Calculated properties

compound & space group & functional & remark & result & experiment \\
\hline
BiInO$_3$ & Pnma, #62 & DFT (r2SCAN) & - & ω$_{max}$ 595 cm^-1; highest LO phonon frequency at Γ 595 cm^-1; phonon band centre 271 cm^-1; Debye temperature from the mean lattice vibrational frequency 519 K; widest phononic band gap 10 cm^-1; zero-point vibrational energy 50.3 meV/atom & - \\
8H-SiC & - & DFT (r2SCAN) & - & ω$_{max}$ 978 cm^-1; highest LO phonon frequency at Γ 978 cm^-1; phonon band centre 602 cm^-1; Debye temperature from the mean lattice vibrational frequency 1156 K; widest phononic band gap 108 cm^-1; zero-point vibrational energy 112.0 meV/atom & SiC (3C, F-43m): Debye temperature = 1200 K; SiC (β, F-43m): zone-centre LO phonon = 976 cm⁻¹ \\
Yb2O2S & P-3m1 & DFT (r2SCAN) & may be too low, without LO-TO splitting & ω$_{max}$ 517 cm^-1 & - \\
SrCa$_3$Te$_4$ & Cmmm, #65 & r2SCAN+rVV10 & - & ω$_{max}$ 222 cm^-1; highest LO phonon frequency at Γ 222 cm^-1; phonon band centre 119 cm^-1; Debye temperature from the mean lattice vibrational frequency 228 K; widest phononic band gap 0 cm^-1; zero-point vibrational energy 22.1 meV/atom & - \\